Simulation summary

| compound | symmetry | case | method | remark | result |
|---|---|---|---|---|---|
| dissociation of an isolated NbBr₃ molecule into NbBr₂ and Br⁻ upon capture of a free electron | - | - | CCSD(T)//ωB97X-D3(BJ) | not checked against measurements | 0 K thermochemical limit for the reaction 0.35 eV |
| initially clean m-HfO₂(001) with 0.9 HF/nm² adsorbed (rearranged structure) | - | in-plane supercell area: 1.05 nm2 | r²SCAN+rVV10 | - | mean atoms-in-molecules (AIM) charge by Bader partitioning for added H with O coordination number 1 0.66 e; mean H-O bond distance for added H coordinated to 1 O 0.974 Å |
| Ir | Fm3̄m, cubic | interstitial O at the dislocation whose line lies at 60° to its 1/2⟨110⟩ Burgers vector, Burgers vector b = 1/2⟨110⟩, ξ = ⟨110⟩, glide on (111), linear defect density of 1 per 8.1 Å | RPBE on PBEsol geometries | the same calculation in r2SCAN missed its lab check in other metals | binding energy to the dislocation (positive = attractive) 1.82 eV |
| polar o-Hf₀.₅Zr₀.₅O₂ with 9.38% of the cations replaced by Ge | - | mechanically free, single Zr₁₅Hf₁₄Ge₃O₆₄ SQS, monodomain, long axis as 1, polarization as 3, sign of P taken from the fluorite reference | r²SCAN+rVV10 | not checked against measurements | d33,f (clamped film, along c) -5.09 pm/V |
| a-In-Zn-O (cation ratio In:Zn = 1:1) | - | In atom (bonded to 5 O; 2.61 Å from the defect) at interstitial H (charge -1; as H on metal; nearest metals Zn at 1.6 Å, Zn at 1.8 Å, In at 2.6 Å, In at 2.8 Å and Zn at 3.2 Å) | HSE06 on r²SCAN geometries | such values missed their lab check, which had only other elements; a learned potential made the glass; usually not the lowest form at this charge; includes a lasting rearrangement of the glass | QCC C_Q for In-115 -199 MHz |
| the reaction Rh(EtCp)(chd)* + O* → Rh(chd)* + cyclo[C(CH2CH3)(O)CHCHCHCH]* on Rh(211) | - | chd: 1,3-cyclohexadiene | RPBE//rev-vdW-DF2 | a much lower path may exist; only an estimate, as no saddle converged | activation energy relative to the separately adsorbed reactants 2.10 eV |
| ZnInGaO₄ | R3m, rhombohedral | point defect La_Zn, modeled as ordered, 1 x 10^20 defects per cm^3 of charge +1, ignoring phonon scattering by free carriers, mean over all directions | r²SCAN + T-matrix and Boltzmann transport | this method missed its lab check on dopants that give free carriers; the real, disordered material conducts heat much less well | lattice thermal conductivity at 300 K with defect scattering from the mass difference only 21.3 W/m-K |
| near-interface hydrogen interstitial in HfO₂/SiO₂/strained Si₀.₇₅Ge₀.₂₅(001) (lattice-matched in plane to Si) | - | 0.6 Å into the amorphous SiO2 from interface 4, the lower (001) face of Si0.75Ge0.25 against SiO2, bonded to 2 Si at charge +1, bonded to 1 Si at charge -1, Fermi level at the VBM of Si0.75Ge0.25, against H2 molecules | HISS | one site in one model; a lower state of another sort isn't counted; not checked against measurements | formation energy of the defect with charge q = 0 1.10 eV |